Crystal & Symmetry & System & Theory & Remark & E_form [eV] \\
\hline
LuScCu2O2Se2 & P4mm & neutral vacant Lu site (VLu), 32-atom cell, from the pure elements & HSE06 & doubtful: it includes the strain energy of another functional's geometry & 8.96 \\
Fe2Co2PtNi3 & Pmm2 & neutral O interstitial defect (O_i), 32-atom cell, from the pure elements & r2SCAN+rVV10 & - & -0.40 \\
Sr5Al5Sn & P-6m2 & neutral Sr vacancy (16-fold site), 44-atom cell, from the pure elements & HSE06 & doubtful: it includes the strain energy of another functional's geometry & 1.65 \\
NbNi4Al5 & P4/mmm & neutral Al vacancy (site 3 of 3), 40-atom cell, from the pure elements & MACE-MPA-0 (machine-learned potential) & - & 2.44 \\
Ti3Ru2Cu & P4/mmm & neutral antisite Ti on the Ru sublattice (TiRu), 24-atom cell, from the pure elements & PBEsol & - & 1.83 \\
NaBiHf2O6 & Imm2 & neutral vacant O site (VO) (site 1 of 3), 30-atom cell, from the pure elements & SevenNet-l3i5 (machine-learned potential) & - & 5.59 \\
Rb2SrCaAs2 & P-4m2 & neutral vacant Sr site (VSr), 24-atom cell, from the pure elements & LDA & doubtful: it includes the strain energy of another functional's geometry & 4.46 \\
In2Al2N3P & Pm & neutral Al-on-In antisite (next to 2 N and 2 P), under -2.4% of biaxial strain in the (001) plane (on the ordered crystal's own axes), 32-atom cell, from the pure elements & PBEsol+D3(BJ) & doubtful: it includes the strain energy of another functional's geometry & -2.81 \\
ordered GaP0.875As0.125 & Fmm2 & neutral interstitial P (P_i), 32-atom cell, from the pure elements & PET-OMAD-S (machine-learned potential) & - & 3.03 \\
ordered Zr1.25Ti0.75N & Pmm2 & neutral O interstitial defect (O_i), 36-atom cell, from the pure elements & r2SCAN & - & -4.99 \\
Y6RuIn2 & P-62m & neutral antisite In on the Y sublattice (InY) (13-fold site), 54-atom cell, from the pure elements & PET-OMAD-S (machine-learned potential) & - & -0.02 \\
Mn4GeS8 & R-3m & neutral vacant Mn site (VMn) (site 1 of 2), 26-atom cell, from the pure elements & MACE-MPA-0 (machine-learned potential) & doubtful: it relaxed to a cell whose proportions differ from the given one's by over 8% & 0.80 \\